DFT results

In experiments on NbN (hexagonal), the formation enthalpy is -56.8 kcal/mol, or -1.23 eV/atom. WC-type NbN was studied in PW91 (remark: doubtful: it includes the strain energy of another functional's geometry), where its formation energy per atom equals -1.20 eV atom⁻¹.
A Zn dopant on an In site (next to 3 As and 1 Sb) in CuPt-ordered In₂AsSb (on 1 of 14 sublattice sites) was studied in DFT (PBEsol) (remark: doubtful), where its density of states within about 0.4 eV of the Fermi energy equals 0.142 states/eV per atom.
The (010) surface plane of orthorhombic Cd₂SnO₄ (thickness t = 14.9 Å) was studied in DFT (PBE) (remark: doubtful: it includes the strain energy of another functional's geometry), where its surface formation energy equals 0.86 J m-2.
When RbBr (Fm-3m) is measured, the formation enthalpy is -389 kJ/mol (298 K). rock-salt RbBr was studied in DFT (PBEsol), where its formation energy per atom equals -1.86 eV atom⁻¹.
Cd₆Te₃SSe₂ in Cm was studied in PBE+D3(BJ), where its reciprocal of the direction-averaged inverse hole effective mass equals 0.165 mₑ and its ΔE_mix vs. Cm Cd₃S₂Se and Cm Cd₃Te₂Se equals 5.263 meV per atom.
Within HSE03, Hf₂SnSiO₈ in I4̄m2 (remark: doubtful: it includes the strain energy of another functional's geometry) is found to have a ΔE_mix vs. I41/amd HfSiO₄ and I41/amd HfSnO₄ of 32.34 meV per atom.
Within PET-OMat-S (machine-learned potential), TiVSi4 in Amm2 is found to have a cell volume per atom of 13.7 Å³ per atom.
Within DFT (r2SCAN), the (100) surface plane of Cd₅S₂Se₂Te in Imm2 (thickness t = 8.6 Å) is found to have an E_vac − E_CBM of 4.03 eV.
hcp Fe was studied in DFT (PBE) (remark: doubtful), where its density of states within about 0.2 eV of the Fermi energy equals 1.277 states/eV per atom and its average vF equals 3.592 10⁵ m/s.
Within DFT (PBEsol), a nanosheet of B₂CTe in R3m (thickness of 4 layers) is found to have a density of states within about 0.2 eV of the Fermi energy of 0.225 states/eV per atom.
NaAgGeS3 in P21 was studied in rSCAN (remark: doubtful: it includes the strain energy of another functional's geometry), where its ΔE_mix vs. Cmc21 Ag₂GeS₃ and Cmc21 Na₂GeS₃ equals 6.213 meV per atom.
The (112̄0) surface plane of δ-WN (thickness t = 8.6 Å) was studied in WC, where its density of states within about 0.2 eV of the Fermi energy equals 0.515 states/eV per atom.